Calculated properties

Q: What does HSE06 give for As on Si's site next to F on O's site in alpha-quartz SiO2 (P3221) (charge +1, spin 1/2, about C1 symmetry, nucleus: O with 2 Si at 1.64 Å, 2.59 Å from the atom with the most spin) (remark: this charge is never the stable one; the sign means little, as η is near 1)?
A: The quadrupole coupling eQVzz/h of ¹⁷O is -4.68 MHz and the field-gradient asymmetry η is 0.91.

Q: What does r2SCAN on HSE06 geometries give for a Co-on-Hf substitution in monoclinic hafnium dioxide (P21/c) (charge -1, spin 2, about C1 symmetry, nucleus: O with 3 Hf at 2.10 to 2.19 Å and 1 Co at 2.31 Å, 2.31 Å from the atom with the most spin)?
A: The quadrupole coupling eQVzz/h of ¹⁷O is -1.32 MHz and the net spin on the atom (in its Voronoi cell) is 0.051 electrons.

Task: estimate the PBEsol on HSE06 geometries result for an O-site vacancy next to a Si-on-Al substitution in α-aluminium oxide (charge -2, spin 1/2, about C1 symmetry, nucleus: O with 3 Al at 1.78 to 1.85 Å, 2.37 Å from the atom with the most spin) (remark: the sign means little, as η is near 1).
Answer: quadrupole coupling eQVzz/h of ¹⁷O -2.06 MHz